1. MnS(001) slab (space group Fm3̄m), 14.9 Å thick film: LDA (VWN) (remark: not the ground state) N(E) within ~0.2 eV of E_F 0.654 states/eV per atom, spin polarization near E_F -28.31 %, maximum atom-resolved spin moment 3.877 μB
2. zinc-blende InSb (space group F-43m), neutral Sb vacancy, 32-atom cell, In-rich: rSCAN (remark: doubtful: it includes the strain energy of another functional's geometry) E_f 2.43 eV
3. ZrGeSi₄N₈ (space group Pm): PBE mean separation ⟨d⟩ between germanium and its 4 closest neighbors 1.888 Å, mean separation ⟨d⟩ between zirconium and its 4 closest neighbors 2.015 Å
4. Ti₂Ag(110) slab (space group I4/mmm), 12.1 Å thick film: LDA work function 4.13 eV
5. M'-YTaO₄(010) slab (space group P2/c), 5.4 Å thick film: PBEsol average nearest-neighbor distance ⟨d_NN⟩ 1.942 Å, film thickness t from the outermost nuclear positions 4.522 Å, smallest interatomic separation 1.837 Å
6. Mg₂GaAl₃O₈ (space group P1), neutral gallium on the aluminum site (site 2 of 3), 28-atom supercell, referenced to the pure elements: r2SCAN+D4 (remark: doubtful: it includes the strain energy of another functional's geometry) E_f 3.44 eV
7. PdNb2S6 (space group C2/m): PBE+D3(BJ) a 11.55 Å, b lattice parameter 3.232 Å, c 9.799 Å, density ρ 4.846 g/cm3, average nearest-neighbor distance ⟨d_NN⟩ 2.398 Å, angle β between the conventional lattice vectors a and c 114.8 degrees
8. Ti₂CrN₃(001) slab (space group Immm), 4.4 Å thick film: r2SCAN work function 3.38 eV
9. CuCrBr₄ (space group P2/m), ultrathin sheet, 1-layer slab: r2SCAN+rVV10 cleaving energy 0.24 J/m^2
10. orthorhombic tridymite (SiO₂) (space group C222₁), (110) face, 8.7 Å thick film: HSE06@PBE electron affinity (EA) 2.60 eV [experimental value: SiO2 (amorphous): electron affinity = 0.9 eV (300 K, approximate)]
11. Co2GeSi (space group P21), (001) surface, 4.5 Å film: LDA average nearest-neighbor distance ⟨d_NN⟩ 2.243 Å, film thickness t from the outermost nuclear positions 3.638 Å, smallest interatomic separation 2.178 Å
12. Ti₂IrNiSi₂(100) slab (space group Pmn2₁), 5.6 Å thick film: LDA work function 4.75 eV